First-principles data

Within SevenNet-l3i5 (machine-learned potential), an In-on-Ge substitution (InGe) in Ge4N8SiSn (I-4, #82) (1 in 8) is found to have a substitution energy of 1.88 eV.
CoMg2Sc2 (I4/mmm, #139) was studied in DFT (PBEsol), where its cell volume per atom equals 19.5 A^3/atom.
Within r2SCAN+SOC, the (110) surface of Hf2Ti3CN4 (I4mm) (8.7 Å film) is found to have a vacuum work function of 2.56 eV.
Within HSE06 hybrid DFT, a (100)-oriented surface of AgMgSr (P4/nmm, #129) (9.1 Å film) is found to have a vacuum work function of 2.96 eV.
A (110)-oriented surface of Ba2Se3 (I41md, #109) (12.8 Å film) was studied in HSE06 hybrid DFT, where its computed lowest direct bandgap equals 2.058 eV.
Within SevenNet-l3i5 (machine-learned potential), AlNiPdTi (F-43m, #216) is found to have a minimum optical phonon frequency ω_min at the Γ point (imaginary modes negative) of 47.85 1/cm.
Within r2SCAN meta-GGA, a (010)-oriented surface of Cs2LiSb (Cmcm, #63) (17.5 Å film) is found to have a conduction band minimum below the vacuum level of 1.67 eV.
KLaCdF6 (P-6) was studied in HSE06 hybrid DFT, where its CBM effective mass equals 0.65 m_e.
Within SevenNet-l3i5 (machine-learned potential), IrNiO4 (I41md) is found to have a bulk modulus of 127 GPa.
Within HSE06+D3, a 2D sheet of SSe3Sn2 (R-3m, #166) (2 layers) is found to have a conduction band minimum below the vacuum level of 5.28 eV.
AgAl7 (P4/mmm, #123) was studied in v2-sregTM (remark: doubtful), where its density of electronic states g(E) within roughly 0.4 eV on either side of the Fermi level equals 0.367 states/eV per atom.
Within DFT (PBEsol), the (010) surface of TaWN2 (Cmc21) (8.7 Å film) is found to have a surface energy of 2.52 J/m^2.
A (001)-oriented surface of N3Sc2Zr2 (C2/m, #12) (16.3 Å film) was studied in r2SCAN+SOC, where its density of electronic states g(E) within roughly 0.2 eV on either side of the Fermi level equals 0.481 states/eV per atom.
Ag2AsCuS4 (I-4, #82) was studied in HSE06 hybrid DFT, where its computed largest gap near E_F equals 1.547 eV and its computed ε(lowest unoccupied) − ε(highest occupied) equals 1.547 eV.
A 2D sheet of S7Sn4Te (P3m1, #156) (1 layer) was studied in r2SCAN+D3(BJ) (remark: doubtful), where its ionization potential (IP) equals 6.54 eV.
A (110)-oriented surface of Cs5F4H (I4/m, #87) (6.7 Å film) was studied in HSE06 hybrid DFT, where its computed lowest direct bandgap equals 3.824 eV.
Ni6Si4Zr (P-6m2, #187) was studied in PET-OMat-S (machine-learned potential), where its C44 equals 93.78 GPa and its Poisson's ratio (Hill) equals 0.314.
Within WC, Al11FeLa (P-1, #2) is found to have a density of electronic states g(E) within roughly 0.4 eV on either side of the Fermi level of 0.464 states/eV per atom.
A (11-20) slab of gadolinium diboride (about 8 Å thick, with Y for the outermost Gd) was studied in HISS, where its computed bandgap equals 0.00 eV.
A (101) slab of Au2Ca2La (about 8 Å thick (on the ordered crystal's own axes), with Ba for the outermost Ca) was studied in r2SCAN meta-GGA, where its vacuum work function equals 2.51 eV.
BiCa2Pd2 (C2/c, #15) was studied in vdW-DF, where its density of electronic states g(E) within roughly 0.2 eV on either side of the Fermi level equals 0.444 states/eV per atom.
Within BLYP, a (0001)-oriented surface of Al3Rh (P63/mmc, #194) (3.9 Å film) is found to have a vacuum work function of 3.17 eV.
Within r2SCAN meta-GGA, a Lu-on-Ba substitution (LuBa) (6-fold site) in palmierite-type Ba3Nb2O8 (1 in 12) is found to have a substitution energy of 1.98 eV.
Hf6VSb2 (P-62m) was studied in WC, where its density of electronic states g(E) within roughly 0.4 eV on either side of the Fermi level equals 0.763 states/eV per atom.
Within HSE06 hybrid DFT, a neutral O vacancy (site 4 of 4) in Ba3Fe2SnO9 (P4/mmm) (30-atom cell, from the pure elements) (remark: doubtful: it includes the strain energy of another functional's geometry) is found to have a formation enthalpy of -1.00 eV.
Au3GaMg4 (P4/mmm, #123) was studied in DFT (PBEsol), where its density of electronic states g(E) within roughly 0.2 eV on either side of the Fermi level equals 0.289 states/eV per atom, its shear modulus (VRH average) equals 30.44 GPa, its Young's modulus E in the Hill approximation equals 80.94 GPa, its C11 equals 99.53 GPa, its C12 equals 68.38 GPa and its C13 equals 70.16 GPa.
Within HSE06 hybrid DFT, a (110)-oriented surface of CNNaS (Pnma, #62) (9.6 Å film) is found to have a conduction band minimum below the vacuum level of 1.72 eV.
Within DFT (PBEsol), a Tl-on-Pb substitution (TlPb) in orthorhombic lead chloride (1 in 8) is found to have a net spin magnetization integrated over the cell of 0.999 μB and a maximum local spin moment of 0.247 μB.
A Cl-on-C substitution (ClC) in rock salt niobium carbide (1 in 16) was studied in PBEsol+DMFT, where its maximum dynamically screened moment of a d shell in the paramagnetic state equals 0.074 μB and its maximum instantaneous local moment of a d shell equals 1.663 μB.
Within DFT (PBEsol), the (100) surface of AgInS2 (Pna21) (3.5 Å film) is found to have an ionization potential (IP) of 5.59 eV.
Neutral Sn on the Se site (SnSe) (7-fold site) in Cs2Se4Sn2Sr (C2/m, #12) (27-atom cell, from the pure elements) was studied in HSE06 hybrid DFT, where its formation enthalpy equals 3.58 eV.
The (100) surface of LuFe2Si2 (I4/mmm) (3.9 Å film) was studied in PBEsol+DMFT, where its maximum dynamically screened moment of a d shell in the paramagnetic state equals 1.124 μB, its maximum instantaneous local moment of a d shell equals 1.990 μB and its mass enhancement m*/m equals 2.606.